Computed values

When CePd2Sn4 in Cmcm is calculated with r2SCAN, the Pd–Sn nearest-neighbor distance is 2.72 angstrom and the Ce–Sn nearest-neighbor distance is 3.40 angstrom. When Ca8P5Br in I-4, tetragonal is calculated with r2SCAN, the Ca–P nearest-neighbor distance is 2.82 angstrom and the Ca–Br nearest-neighbor distance is 3.04 angstrom.